Simulation summary

| Formula | Method | E_coh (DMC) [eV atom⁻¹] |
|---|---|---|
| wurtzite-derived BeSiN2 | diffusion Monte Carlo on cohesion (with LDA's fixed nodes) | 5.89 |